Calculated properties

Q: What does DD-PBE0 on HSE06 geometries give for Mn on Ga's site next to a vacancy of N in wurtzite GaN in P63mc (charge +3, spin 2, about Cs symmetry, nucleus: Ga with 4 N at 1.92 to 1.99 Å, 3.13 Å from the atom with the most spin, mean of 2 alike) (remark: the sign means little, as η is near 1)?
A: The ⁶⁹Ga quadrupole coupling constant is 15.6 MHz.